DFT results

[MACE-MPA-0 (machine-learned potential)] tetragonal Cl₄GaLi in #82: E_f = -1.53 eV/atom
[rMS-RPBEl] hexagonal La₂P₂PdPt in #187: E_f = -1.36 eV/atom
[MACE-MPA-0 (machine-learned potential)] tetragonal InPd₂Ti in #123: E_f = -0.56 eV/atom
[HSE] trigonal Ga₂LaSrZn₂ in #164 (remark: doubtful: it includes the strain energy of another functional's geometry): E_f = -0.52 eV/atom
[GGA-PBEsol] MgIn2SeSTe2 in P1: E_f = -0.58 eV/atom
[GGA-PBEsol] monoclinic NSn₂Zn in #12: E_f = 0.31 eV/atom
[LDA] tetragonal AsInO₄ in #88: E_f = -1.57 eV/atom; vs lab value: AsInO4 (phase not stated): formation enthalpy = -233.8 kcal/mol (298 K)
[r²SCAN] Li2CrO2 in P-3m1 (remark: not the ground state): E_f = -1.74 eV/atom
[RPA@r2SCAN] tetragonal CdMg₂N₂ in #139: E_f = -0.38 eV/atom
[GGA-PBEsol] tetragonal AuSr₄Zn in #123: E_f = -0.22 eV/atom
[rev-vdW-DF2] orthorhombic Co₂Ga₃HgNi₂ in #69 (remark: doubtful: it includes the strain energy of another functional's geometry): E_f = -0.09 eV/atom
[r²SCAN] Na2LaBiTe4 in P2/m: E_f = -1.15 eV/atom